Computed values

Task: estimate the r2SCAN+rVV10 result for TiO2(101) [I41/amd]/Nb2O5(100).
Answer: work of separation 1.17 J/m², shortest distance across 2.01 Å and interface dipole -0.294 eV

Task: estimate the r2SCAN meta-GGA result for NiSi in contact with Ga2AsSb(110).
Answer: interface energy 1.01 J/m²